Simulation summary

crystal, symmetry, theory, formation energy [eV per atom]
BeGa2SiP4, I-42m, r²SCAN+rVV10, -0.47